Calculated properties

compound; symmetry; case; functional; WF [eV]; experiment
(112) Ti2Si surface; I4/mcm; -; r2SCAN; 3.7; -
(31-1) ZrWN2 surface; C2/m; -; r2SCAN; 3.6; -
CeSm2Ru2; C2/c; (021) surface; r2SCAN; 3.1; -
(22-1) Fe7Ge surface; C2/m; -; r²SCAN+rVV10; 4.8; -
(112) HfFeP surface; Pnma; -; r2SCAN; 4.0; -
(101) MnCoAl2 surface; I4/mmm; -; r2SCAN; 3.8; -
(310) bcc Fe surface; -; -; r2SCAN; 4.0; Fe (Im-3m): work function 4.67 eV
(110) A15 Nb3Al surface; -; -; PBEsol; 4.1; -
(311) Mo3Mn surface; Fm-3m; -; r2SCAN; 3.9; -
(111) L12 VPt3 surface; -; -; LDA; 5.6; -
(103) YCrCoSi2 surface; P4/nmm; -; r2SCAN; 4.0; -
VW; Pm-3m; (211) surface; r2SCAN; 4.1; -
(11-1) Mn5PdPt4 surface; C2/m; -; r2SCAN; 4.2; -
(221) Ti4O surface; Cmce; -; PBEsol; 4.0; -
(100) Mn2Cu surface; Fmmm; -; r2SCAN; 3.8; -
(113) Pd9Pb surface; P4/mmm; -; r2SCAN; 4.7; -